Ru₃Ga₂Al (space group Cmmm), (010) slab, 6.3 Å thick film | HSE06 | calculated band gap Eg: 0.00 eV
Sr4CaZn (space group P4/mmm), (101) surface, 11.5 Å film | HSE06 | density of electronic states g(E) within roughly 0.2 eV on either side of the Fermi level: 1.142 states/eV per atom